Br atom elimination from AsClBr₂ upon gas-phase electron capture to leave the AsClBr⁻ anion by ωB97M-V//ωB97X-D3(BJ) (remark: not checked against measurements; a ground state's spin is unsure) => thermochemical threshold energy at 0 K 0.62 eV
Au in Fm-3m, r2SCAN structure by r2SCAN + Boltzmann transport with a constant mean free path (remark: this method missed its lab check) => ordinary weak-field Hall coefficient at 295 K (negative if electron-like) -0.699 ×10⁻¹⁰ m³/C
thermal ALD of CoSi2 on Si-terminated CoSi2(111) from Co(acac)3, then Si3H8, doses: 10 Pa for 2 s then 100 Pa for 10 s, with 5 s purges, acac: acetylacetonate by a mean-field microkinetic model on r2SCAN+rVV10//rev-vdW-DF2 (worse than guessing on published processes) (remark: this model missed its lab check; growth from the precursor alone may be false; the model has no sink for the precursor's carbon, so any that stays limits growth; no growth of CoSi2, with solid SiO2 favoured; that may be false, as this functional puts deposition too far uphill) => net Co growth per cycle (100 °C) 0.00 atoms/nm², net Si growth per cycle (100 °C) 0.00 atoms/nm²
reaction Ir(acac)(CO)2(g) → Ir(s) + 2 CH2CO(g) + 1/2 C2H2(g) + 2 CO(g) + H2(g), acac: acetylacetonate by ωB97M(2) with measured sublimation enthalpies (remark: the same calculation in ωB97M-V missed its lab check) => reaction enthalpy at 298 K 5.43 eV
NH₂NH* dissociation into NH₂* and NH* on Mo(111) by r2SCAN+rVV10//rev-vdW-DF2 (remark: not checked against measurements) => reaction energy (each species adsorbed separately) -2.10 eV
aqueous ligand exchange reaction [SnF₄(OH)₂]²⁻ + HF → [SnF₅(OH)]²⁻ + H₂O by PBE0-D3(BJ)/SMD//B3LYP-D4 with no outer waters (remark: not checked against measurements, and ωB97M-V/SMD's mean absolute error on binding constants is 8.1 log units) => log10 of the equilibrium constant at 25 °C 8.7
aqueous conversion of [Sb(C2O4)(OH)2]⁻ (seesaw, singlet, ligand bound by 2 carboxyl O) to [Sb(C2O4)(OH)2(H2O)]⁻ (square pyramidal, singlet, ligand bound by 2 carboxyl O), balanced by liquid water; ligand, in any protonation state: oxalate by r2SCAN-D4/SMD//B3LYP-D4 with no outer waters (remark: not checked against measurements) => standard Gibbs energy change at 25 °C 13.7 kJ/mol
gaseous SnCl3(NH2)⁺, doublet, cation of: amidotrichlorotin by ωB97X-D3(BJ) => zero-point energy 0.751 eV, lowest harmonic wavenumber 53 cm-1, highest harmonic wavenumber 3537 cm-1